Calculated properties

rhombohedral Al$_{4}$Ge$_{2}$PdY (R$\bar{3}$m) was studied in r²SCAN+rVV10, where its W$_{ad}$ on Cu(001) (r²SCAN+rVV10) equals 2.25 J/m^2, its γ$_{int}$ with Cu(001) (r²SCAN+rVV10) equals 0.92 J/m^2 and its ratio of work of adhesion to work of cohesion for the interface with Cu(001) (DFT, r2SCAN+rVV10) equals 0.551. cubic Al$_{2}$NY$_{6}$ (Fm$\bar{3}$m) was studied in r²SCAN+rVV10, where its W$_{ad}$ on Cu(001) (r²SCAN+rVV10) equals 3.02 J/m^2.